First-principles data

Si: the Si(001) surface with 1 As, 1 P and 3 H added, structure a86f22
functional: PBEsol
E − E_start: 0.48 eV